At the level of a mean-field microkinetic model on r²SCAN+rVV10//rev-vdW-DF2 (worse than guessing on published processes), thermal ALD of NiSi on Ni/Si-terminated NiSi(010) (axes b < a < c) from Ni(EtCp)2, then SiH3Cl (doses: 10 Pa for 2 s then 100 Pa for 10 s, with 5 s purges) (remark: this model missed its lab check; growth from the precursor alone may be false; the model has no sink for the precursor's carbon, so any that stays limits growth; no growth of NiSi; that may be false, as this functional puts deposition too far uphill) shows a net Ni deposition per ALD cycle at 100 °C of 0.00 atoms/nm² and a net Si deposition per ALD cycle at 100 °C of 0.00 atoms/nm².